Simulation summary

Q: What does r²SCAN give for tetragonal Ca-La-Pt compound Ca3LaPt4 (P4/mmm)?
A: The bulk modulus is 81 GPa.

Task: estimate the r²SCAN+rVV10 result for rhombohedral BaBi2SnS6 (barium bismuth tin sulfide) (R3).
Answer: volume 27.3 Å³/atom

Task: estimate the r²SCAN result for orthorhombic SrNiZr2N4 (strontium nickel zirconium nitride) (Cmcm).
Answer: shear modulus 102 GPa, Young's modulus 255 GPa, Poisson ratio 0.26, density 6.16 g/cm³, hydrostatic bulk modulus 174 GPa and universal anisotropy index 0.19

Task: estimate the r²SCAN result for orthorhombic Sc-Mg-Pt compound ScMg5Pt6 (Cmmm).
Answer: states at the Fermi level per eV per atom of its element (Sc 3d) 0.41 and states at the Fermi level per eV per atom of its element (Pt 5d) 0.10

Q: What does r²SCAN give for orthorhombic Cr-Ru compound CrRu (Cmmm)?
A: The resistivity times mean free path along worst axis is 19.6 ×10⁻¹⁶ Ω m².

Q: What does r²SCAN give for monoclinic Ag-Al compound Ag5Al (P2/m)?
A: The interband ε2 (3 eV) is 5.0 and the interband ε2 (5 eV) is 3.6.

Task: estimate the r²SCAN+rVV10 result for triclinic PdTlH2F8 (P-1).
Answer: volume 11.2 Å³/atom

Q: What does r²SCAN+U+rVV10 give for Tl2MoBr6 (I4/m)?
A: The electrons per atom (filled shells, Tl 6s) is 2.0, the band centre from the valence band top (filled shells, Tl 6s) is -3.47 eV, the electrons per atom (filled shells, Tl 6p) is 0.8, the electrons per atom (filled shells, Mo 4d) is 4.6, the band centre from the valence band top (filled shells, Mo 4d) is -3.16 eV and the electrons per atom (filled shells, Br 4p) is 5.3.

Task: estimate the r²SCAN result for trigonal GdSiBO5 (P31).
Answer: mean spins with what they induce (Gd) 7 μB

Q: What does r²SCAN give for TaNiZn (Pmma)?
A: The mean Bader charge (Ta) is 0.97 e, the mean Bader charge (Ni) is -0.70 e and the mean Bader charge (Zn) is -0.27 e.

Task: estimate the r²SCAN result for orthorhombic Fr-Au-Ga compound FrAuGa (Cmce).
Answer: mean Bader charge (Fr) 0.72 e, mean Bader charge (Au) -0.91 e and mean Bader charge (Ga) 0.19 e

Q: What does r²SCAN give for cubic Rb4MgPu3O12 (rubidium magnesium plutonium oxide) (Im-3m)?
A: The mean electron effective mass is 3.40 m_e.

Task: estimate the r²SCAN result for tetragonal Ba-Cu-Al compound BaCu4Al8 (I4/mmm).
Answer: mean Bader basin volume (Ba) 22.6 Å³, mean Bader basin volume (Cu) 17.7 Å³ and mean Bader basin volume (Al) 14.4 Å³

Q: What does r²SCAN give for RhIrCuSi (F-43m)?
A: The mean Bader basin volume (Rh) is 14.5 Å³, the mean Bader basin volume (Ir) is 17.3 Å³, the mean Bader basin volume (Cu) is 9.2 Å³ and the mean Bader basin volume (Si) is 9.3 Å³.

Task: estimate the r²SCAN result for orthorhombic La-Cu-Al compound LaCu2Al10 (Fmmm).
Answer: states at the Fermi level 0.40 per eV per atom

Task: estimate the r²SCAN result for K2Bi(CO3)(PO4) (P21/m).
Answer: energy above hull 10 meV/atom, cohesive energy 4.91 eV/atom, density 3.57 g/cm³ and formation energy with spin-orbit coupling -1.967 eV/atom